At the HSEsol level, As on Si's site next to As on Si's site in diamond cubic Si [Fd-3m] (in its lowest form at each charge) (remark: the pair may not be bound) shows a minimum principal component of the elastic dipole tensor, charge state +2, Fermi level at the valence band maximum (positive for expansion) of 3.1 eV, a median eigenvalue of Pij for q = +2 and EF = Ev (positive = lattice expansion) of 3.1 eV and a maximum eigenvalue of the elastic dipole tensor Pij for q = +2 and EF = E_VBM (positive = expansive) of 3.4 eV.
At the GGA-PBEsol level, S substituting for Cu at the (211) twin boundary in θ-CuAl2 (one solute atom per 0.74 nm²) (remark: not checked against measurements; the solute relaxes over 1 Å off that site) shows a solute segregation energy to the energetically preferred site from a substitutional site in bulk CuAl2 (negative if bound) of -0.59 eV.
At the LAK on r²SCAN geometries level, an O atom (neighbours Ga at 1.98 Å (which has 5 O), In at 2.19 Å (5 O), Ga at 2.20 Å (6 O), In at 2.32 Å (4 O); 2.22 Å from the defect) at an O vacancy (charge +1; the missing O was bonded to 2 In and 1 Ga; nearest metals Ga at 1.9 Å, In at 2.1 Å, In at 2.4 Å, Ga at 3.0 Å and Ga at 3.4 Å) in amorphous ternary oxide containing indium and gallium in a mole ratio of 1 to 2 (remark: not checked against measurements; a learned potential made the glass; this form is never the stable one in HSE06) shows a Fermi contact coupling A_iso of ¹⁷O of -49.5 MHz, a ¹⁷O hyperfine coupling Axx (smallest-magnitude principal value) of -38.4 MHz, a ¹⁷O hyperfine tensor eigenvalue of second-largest magnitude of -38.9 MHz and a principal ¹⁷O hyperfine coupling constant of largest magnitude of -71.2 MHz.
According to RPBE//rev-vdW-DF2, the reaction Ti(NH2)CpCl2* → Ti(NH2)CpCl* + Cl* on N/Ti-terminated TiN(100) (remark: this method puts whole depositions too far uphill) has a reaction energy relative to isolated adsorbed species, without coadsorbate interactions of -0.43 eV.
At the GGA-PBEsol level, orthorhombic Ta-Pd compound TaPd2 [#71] (remark: not checked against measurements) shows a Fermi surface area (both spin channels included) of 33.4 Å⁻², a vF (Fermi-surface average) of 5.90 ×10⁵ m/s and a DOS at EF of 0.591 states/(eV atom).
According to r²SCAN + one-dimensional multiphonon theory with HSE06 coupling, the (F_O + v_O) complex in monoclinic hafnium(IV) oxide (first O site 4-coordinate by Hf, mean 2.20 Å, second O site 3-coordinate by Hf, mean 2.08 Å, spin-only moments 1 μB (charge 0) and 0 μB (charge -1)) (remark: near or past the s-wave limit, so it only shows fast capture; such values missed their lab check badly, and real capture can be far faster) has an electron capture cross-section σn at 300 K via direct multiphonon emission, defect charge q = 0 before capture of 3.9e-16 cm².
At the harmonic transition-state theory on optB88-vdW//rev-vdW-DF2 level, the reaction CH3OH* → CH2OH* + H* on Si-terminated Mo5Si3(110) (remark: the same calculation in rev-vdW-DF2 missed its lab check on barriers) shows a base-10 logarithm of the forward reaction rate constant in s⁻¹ at 200 °C of 2.8, a base-10 logarithm of the forward reaction rate constant in s⁻¹ at 300 °C of 4.5, a base-10 logarithm of the forward reaction rate constant in s⁻¹ at 400 °C of 5.6, a log10 of the site-normalized backward rate constant in s⁻¹ at unit coverages, 300 °C of 2.6 and a log10 of the reactive sticking coefficient at 300 °C of -6.9.
At the PBEsol on HSE06 geometries level, the (Ga_Zn + N_O) complex in monoclinic indium gallium zinc oxide [#10] (Ga and Zn ordered in rows, charge +1, spin 1/2, on the O site with 2 Ga and 2 Zn at a mean 2.03 Å, about Cs symmetry, nucleus: Zn with 4 O at 1.93 to 2.02 Å, 2.55 Å from the atom with the most spin) (remark: the isotropic part lacks core polarization) shows a ⁶⁷Zn isotropic hyperfine interaction A_iso of -13.1 MHz and a ⁶⁷Zn anisotropic hyperfine constant b (A∥ = a + 2b) of 3.28 MHz.